First-principles data

[rev-vdW-DF2] AlHF adsorbed on Al-terminated RuAl(100): shortest Al_ads–Al_surf distance = 2.71 Å, shortest Al–Ru bond length between adsorbate and surface = 3.07 Å, shortest F–Al bond length between adsorbate and surface = 1.86 Å, shortest H–Al bond length between adsorbate and surface = 1.76 Å, d_Al–F of the adsorbed species = 1.90 Å, d_Al–H of the adsorbed species = 1.75 Å
[rev-vdW-DF2] AlH(CH3) adspecies on the Al termination of CuAl2(001) (theta phase): shortest Al_ads–Al_surf distance = 2.60 Å, shortest H–Al bond length between adsorbate and surface = 1.73 Å, d_Al–C of the adsorbed species = 1.97 Å, d_C–H of the adsorbed species = 1.10 Å, d_Al–H of the adsorbed species = 1.76 Å
[rev-vdW-DF2] adsorbed Al(CH3) on Al3Sc(111) (mixed Al/Sc termination, Al precoverage 13.8 nm⁻²), slab area 1.16 × 10⁻¹⁴ cm² per cell: shortest Al_ads–Al_surf distance = 2.60 Å, d_Al–C of the adsorbed species = 1.97 Å, d_C–H of the adsorbed species = 1.10 Å